In$_{5}$AlAs$_{4}$Sb$_{2}$ (Pmm2, #25) by PET-OMat-S (machine-learned potential) -> arithmetic mean of the Voigt and Reuss shear moduli 24.24 GPa, polycrystalline Young's modulus (Hill) 61.90 GPa, Poisson's ratio ν$_{H}$ in the Hill approximation 0.277, theoretical Vickers hardness (H$_{v}$, empirical model) 3.660 GPa, longitudinal wave velocity of the polycrystalline aggregate 3.906 km s⁻¹, transverse acoustic velocity v$_{T}$ in polycrystalline form 2.169 km s⁻¹